Simulation summary

the reaction OCHNCHO* → CHNCHO* + O* on Cu(111)
functional: RPBE//rev-vdW-DF2
ETS − EIS, with the adsorbed reactant as initial state: 2.44 eV

aqueous reaction of the HF₂⁻ anion with Zn(OH)(H₂O)₂-OIn(OH)₂(H₂O) (a model cluster for oxides of In, Ga, Zn or Sn, including IGZO and ITO) that breaks the Zn-O bond, 3 further explicit waters, etchant at 1 mol/L, a path on which the metal first binds the new group
functional: ωB97M-V/SMD//B3LYP-D4
remark: this method missed its lab check; includes the metal's uptake of water; the metal may hold too few waters; forms with a further bridge, which can be much lower, were left out
relative electronic energy of the pre-reactive complex (separated reactants set to zero): -113.3 kJ/mol
ΔE‡_el (separated reactants → TS1, Zn-F bond formation): -87.0 kJ/mol
ΔEel(INT1, bond intact, new non-aqua ligand on the metal) vs. separated reactants: -127.7 kJ/mol
electronic energy of the second transition state (formation of the Zn–F bond) with respect to the isolated reactants: -105.0 kJ/mol
electronic energy of the second reaction intermediate referenced to the free reactants (before bond cleavage, metal bearing a new non-water ligand): -113.4 kJ/mol
ΔE(TS3, Zn–O cleavage) relative to isolated reactants: -80.5 kJ/mol

gas-phase reaction B(SiCl3)Cl2 → BCl2 + SiCl3
functional: a collision-limit estimate on ωB97M(2)//PBE0-D3(BJ)
remark: not checked against measurements
upper bound on log10(k∞/s⁻¹) at 200 °C: -22.1
upper bound on log10(k∞/s⁻¹) at 300 °C: -15.0
upper bound on log10(k∞/s⁻¹) at 400 °C: -10.0

loss of one H atom from adsorbed CH₃CH₂CH₂CH₂ to the Ni/Si-terminated NiSi(111) surface, leaving CH₃CH₂CH₂CH* and H*
functional: RPBE//rev-vdW-DF2
remark: not checked against measurements
reaction energy for separately adsorbed reactants and products: 0.20 eV

e + FeI₂(CO)₃ → I + FeI(CO)₃+ + 2e (dissociative ionization, gas phase)
functional: r2SCAN-D4//ωB97X-D3(BJ)
remark: not checked against measurements; a ground state's spin is unsure
thermochemical threshold at 0 K: 9.89 eV

polar orthorhombic (Pca21) ZrO2 with Ce on 6.25% of the cation sites, (111) film at -1% biaxial strain, one quasi-random Zr30Ce2O64 cell, lowest unconstrained path found for polarization reversal in 32 formula units
functional: HSE06 on r2SCAN+rVV10 geometries
remark: not checked against measurements
polarisation switching barrier: 26.3 meV per formula unit

Ir (Fm3̄m), substitutional Ca solute on the Ir site at a coherent (111) twin boundary
functional: r2SCAN
Bader charge of Ca at the site nearest the fault plane: 1.20 e
nearest-neighbour distance of Ca at the site closest to the fault plane: 2.774 angstrom
net atomic charge of Ca from Bader analysis, far from the fault: 1.20 e
nearest-neighbor distance of Ca far from the fault: 2.762 angstrom
defect relaxation volume away from the fault, in the bulk-like region: 5.8 Å^3

AlMe3 adsorbed on hydroxylated β-Ga2O3(010), with 5.8 terminal OH and 5.8 bridging OH per nm², coverage 0.73 per nm², intact
functional: RPBE-D3//r2SCAN+rVV10
remark: not checked against measurements; at best metastable, as a reacted form is lower in r2SCAN+rVV10
adsorption energy with respect to half a free trimethylaluminum dimer: -0.88 eV

gaseous W(CO)4(CNMe), name: tetracarbonyl(methyl isocyanide)tungsten
functional: ωB97M-V//ωB97X-D3(BJ)
energy of the optimised cation relative to the vertically ionised molecule: -0.19 eV
energy change on structural relaxation of the anion after vertical electron attachment: -0.25 eV

t-Hf₀.₅Zr₀.₅O₂ (112) slab in vacuum (P42/nmc, 5 cation layers), indexed on a 3.6 × 3.6 × 5.2 Å cell, Hf and Zr in alternate planes, bare
functional: LDA on r2SCAN+rVV10 geometries
remark: not checked against measurements
E(parent bulk) − E(monoclinic P21/c bulk): 84.7 meV per cation

Bi/1H-TaS₂ monolayer with one upper-face S monovacancy (one Bi atom, no substrate), where it lands from above
functional: rev-vdW-DF2
remark: the same calculation in r2SCAN+rVV10 missed its lab check
out-of-plane position relative to the sheet centre plane: 2.38 angstrom

oxygen vacancy with incorporated nitrogen near the interface between amorphous Al₂O₃ and the amorphous InGaZn₄O₇ beneath it, 0.4 Å into the amorphous Al2O3 from interface 2
functional: TASK
remark: one site in one model; shallow levels aren't counted
lowest-formation-energy charge state with the Fermi level at the valence band edge of amorphous InGaZn₄O₇: 1 e
most stable charge state when EF lies at the CBM of a-InGaZn₄O₇: -1 e

excess oxygen atom in a-TiSi, in one cell, at the highest saddle of the easiest endless path, with nearby atoms Si 1.70, Ti 2.05, Ti 2.21, Ti 2.44 Å away
functional: r2SCAN
remark: a learned potential made the glass; no mode is imaginary here, as the unstable one also moves the host
ν_min of the three O modes (host fixed): 156 cm⁻¹
second-highest of the three vibrational frequencies of O in the frozen host: 371 cm⁻¹
highest of the three local vibrational mode (LVM) frequencies of O in the frozen host: 573 cm⁻¹

added Cu atom in a-AlN, charge +1, Fermi level at mid-gap, mean over cells' lowest sites
functional: r2SCAN
remark: not checked against measurements; a learned potential made the glass
heat of solution relative to bulk Cu: 1.09 eV
solution energy relative to a free Cu atom: -2.80 eV

the gas-phase dissociation AlCl(OH)⁺ → AlCl⁺ + OH
functional: ωB97M-V//ωB97X-D3(BJ)
remark: not checked against measurements
dissociation energy at 0 K: 5.04 eV

bare TiN(100), etch step Cl2(g) → 2 Cl (each on 1 Ti) (Cl2 breaking its Cl-Cl bond), 1.16 nm² cell
functional: r2SCAN+rVV10
remark: not checked against measurements; no saddle was found
transition-state energy relative to the initial state of the path: 0.00 eV

hexagonal La₂O₃, Zn dopant on a La site (Zn_La), net spin 2 μB at charge +1 and 1 μB at charge 0
functional: r2SCAN
remark: the same atoms are lower as another defect; one vibration describes it poorly; such values missed their lab check
effective mode energy in charge state +1, one-dimensional +1/0 configuration coordinate: 17 meV
Huang–Rhys factor for lattice relaxation after the charge-state change +1 → 0, evaluated in charge state 0: 32
effective mode energy in charge state 0, one-dimensional +1/0 configuration coordinate: 19 meV
emission FWHM at 0 K for electron capture in charge state +1: 0.34 eV

the gas-phase reaction ZrMe(OMe)3 → Zr(OMe)3 + Me
functional: CCSD(T)//PBE0-D3(BJ)
remark: not checked against measurements
bond-breaking enthalpy at 298 K: 296.0 kJ/mol

gaseous Mo(CH2CHCHCH2)3, 10 Pa in 100 Pa of N2
functional: unimolecular rate theory on PBE0-D3(BJ)
remark: the same calculation in ωB97M-V missed its lab check on main-group rates; the fastest channel needs a change of spin, so may be far slower; a ground state's spin is unsure
upper-limit log10 k_tot (k_tot in s⁻¹), single-step unimolecular dissociation, all channels, 100 °C: -0.4
upper-limit log10 k_tot (k_tot in s⁻¹), single-step unimolecular dissociation, all channels, 200 °C: 4.0
upper-limit log10 k_tot (k_tot in s⁻¹), single-step unimolecular dissociation, all channels, 300 °C: 5.9
upper-limit log10 k_tot (k_tot in s⁻¹), single-step unimolecular dissociation, all channels, 400 °C: 6.5
lower bound on decomposition temperature T_dec, defined by a total one-step unimolecular rate of 0.01 s⁻¹: 75 °C

Ti on Ta's site in amorphous Ta36Si14N50, mean over sites
functional: r2SCAN
remark: not checked against measurements; a learned potential made the glass; only 1 site gave a value; sites were chosen for an easy hop of the host's atom
binding energy with an adjacent tantalum vacancy, positive when binding is favorable: -0.28 eV
energy barrier for hopping into an adjacent Ta vacancy: 0.67 eV
difference in vacancy-mediated diffusion activation energy from Ta self-diffusion, taken as barrier difference less vacancy binding energy: -0.06 eV

vacancy of O at the 180° domain wall on (11-20) in R3c LiNbO3, the Y wall, charge +2, defect at (0.25, 0.625, 0.875) of the non-polar parent's rhombohedral cell, one defect per 82 Å² of wall
functional: r2SCAN+rVV10
remark: not checked against measurements; uncorrected for its images' field, which can attract the wall
activation energy for the domain wall to step through the defect (easier direction): 0.179 eV
harder-direction activation barrier for a domain-wall step across the defect: 0.227 eV
highest overall energy barrier for domain-wall motion past the defect in the easier direction: 0.284 eV
overall energy barrier for the domain wall to pass the defect, harder direction: 0.304 eV

β-Si₃N₄, Sb dopant on a N site (Sb_N), on the N site with 3 Si neighbours at a mean 1.74 Å, net spin 1 μB at charge +3 and 0 μB at charge +2, in a metastable form at charge +2
functional: HISS
remark: it has rearranged away from the named sites; such values missed their lab check
vertical emission energy for radiative electron capture at charge state +3: 4.83 eV
vertical optical ionization energy, electron to the conduction band, initial charge state +2: 6.61 eV
vertical photoionisation energy for hole release from charge state +3: 1.79 eV

gaseous SiH2I2
functional: PBE0-D3(BJ)
electric dipole moment: 0.81 D
ε_HOMO: -7.76 eV
computed ε_LUMO − ε_HOMO: 6.26 eV
zero-point energy (ZPE): 49.0 kJ/mol
standard molar entropy S°_m(298 K): 326 J/(mol K)
harmonic wavenumber of the strongest infrared band: 789 cm⁻¹

gaseous BMe2(OH), name: hydroxydimethylborane
functional: binary-encounter-Bethe (BEB) theory on Hartree-Fock orbitals with an ωB97M-V threshold
remark: not checked against measurements
100 eV total electron ionisation (EI) cross-section: 9.07 Å²
200 eV total electron ionisation (EI) cross-section: 7.34 Å²
500 eV total electron ionisation (EI) cross-section: 4.37 Å²
1000 eV total electron ionisation (EI) cross-section: 2.66 Å²